Simulation summary

formula; symmetry; method; wavelength of the dip in reflectivity [nm]; reflectance at the local minimum of the reflection spectrum [%]
Cr-Mn compound Cr3Mn; Immm, no. 71; r²SCAN; 550; 40
Mg-Pd-Zn compound Mg3Pd4Zn4; I4/mmm, no. 139; r²SCAN; 410; 39
La-Ir-Pt-Au compound La4IrPtAu2; P2/m, no. 10; r²SCAN; 480; 25
Ca-Cu-In compound CaCuIn2; Cmcm, no. 63; r²SCAN; 660; 55
Ti-Ir compound TiIr; Cmcm, no. 63; r²SCAN; 490; 53
scandium iridium germanide ScIrGe; P4/nmm, no. 129; r²SCAN; 670; 37
Y-Sc-Cu compound YSc2Cu3; P4/mmm, no. 123; r²SCAN; 450; 30
Nb-Ni-Ru-Ga compound NbNiRuGa; I-4m2, no. 119; r²SCAN; 410; 51
Remeika phase Sn13Co4La3; -; r²SCAN; 440; 56
Ru-Rh-Pt compound Ru2Rh9Pt; P4/mmm, no. 123; r²SCAN; 390; 75
copper aluminum silicide Cu5AlSi2; Pbam, no. 55; r²SCAN; 400; 46
Ti-Mn-Sn compound TiMnSn; P63/mmc, no. 194; r²SCAN; 410; 42
strontium rhodium boride SrRh2B2; I4/mmm, no. 139; r²SCAN; 700; 35
V-Mo-Ru compound V3MoRu2; Cmmm, no. 65; r²SCAN; 650; 61
La2Ni2GeSi; P4mm; r²SCAN; 490; 40
Sc-Zr-Ni-Zn compound ScZrNiZn; F-43m, no. 216; r²SCAN; 620; 38